## ordered In0.5Ga0.5Sb0.75P0.25 [R3m, no. 160]
GGA-PBE results
density of electronic states g(E) within roughly 0.4 eV on either side of the Fermi level: 0.120 states/eV per atom

## HfMoS4 [P-6m2, no. 187], substitutional bismuth impurity at the sulfur site (next to 3 Mo), 2.78% Bi doping
GGA-PBEsol results
density of electronic states g(E) within roughly 0.4 eV on either side of the Fermi level: 0.259 states/eV per atom

## ZrTiSiGe [Pm], neutral C interstitial, 32-atom cell
r2SCAN meta-GGA results
density of electronic states g(E) within roughly 0.4 eV on either side of the Fermi level: 0.362 states/eV per atom

## ZrCo6Ge6 [P-31m]
r2SCAN meta-GGA results
density of electronic states g(E) within roughly 0.4 eV on either side of the Fermi level: 0.577 states/eV per atom

## PtSTe [P3m1]
SCAN results
density of electronic states g(E) within roughly 0.4 eV on either side of the Fermi level: 0.221 states/eV per atom

## In2SbBi, Sn substituting for Bi (site 2 of 3) in a sheet, 1 in 6
DFT-LDA results
remark: doubtful
density of electronic states g(E) within roughly 0.4 eV on either side of the Fermi level: 0.357 states/eV per atom

## ZrTi2Ga4 [I4/mmm], Hf substituting for Zr, 1 in 4
r2SCAN meta-GGA results
density of electronic states g(E) within roughly 0.4 eV on either side of the Fermi level: 0.607 states/eV per atom

## Ti5C2N3 [C2/m, no. 12], substitutional oxygen impurity at the carbon site, substituted fraction x = 1/6
GGA-PBE results
density of electronic states g(E) within roughly 0.4 eV on either side of the Fermi level: 0.357 states/eV per atom

## Zn2SrSb2 [P-3m1, no. 164]
PW91 results
density of electronic states g(E) within roughly 0.4 eV on either side of the Fermi level: 0.051 states/eV per atom

## MgSiTe3 [R3m, no. 160], substitutional aluminum impurity at the silicon site, substituted fraction x = 1/7
DFT-LDA results
density of electronic states g(E) within roughly 0.4 eV on either side of the Fermi level: 0.516 states/eV per atom

## ZrSSe [P6_3mc, no. 186], substitutional phosphorus impurity at the sulfur site, substituted fraction x = 1/8
PBE+D3(BJ) results
remark: doubtful
density of electronic states g(E) within roughly 0.4 eV on either side of the Fermi level: 0.318 states/eV per atom

## Zr3Hg [Pm-3n]
GGA-PBE results
density of electronic states g(E) within roughly 0.4 eV on either side of the Fermi level: 0.787 states/eV per atom